Computed values

rhombohedral AlBN2(11-20) slab (R3m), d_slab = 8.5 Å | sX-LDA | VBM depth below vacuum: 5.88 eV